## H-covered Si(100)-(2×1) at 1 ML (one H per dimer atom), reaction Si-H* + Mn(EtCp)2 → Si-Mn(EtCp)* + EtCpH (ligand exchange on a hydrogen-ended surface), cell cross-section 1.18 nm² parallel to the surface
r2SCAN+rVV10 results
remark: not checked against measurements; the gas's spin state is unsure; the path was followed in a higher electronic state
E(adsorbed products) − E(separated reactants), before desorption: -0.87 eV